compound & symmetry & functional & result \\
\hline
YZnSi & I$\bar{4}$m2 & r2SCAN & average volume per atom 19.6 Å^3/atom \\
As$_{3}$PTeS$_{4}$ & P$\bar{1}$ & r²SCAN+rVV10 & D$_{calc}$ 3.56 g cm⁻³; energy relative to competing phases 78 meV atom⁻¹; cohesive energy 3.14 eV per atom \\